Q: What does r²SCAN give for NaNiSi2O6 (C2/c)?
A: The E_f is -2.36 eV atom⁻¹.

Task: estimate the HSE result for In2AsP (I-42d).
Answer: E_f -0.34 eV atom⁻¹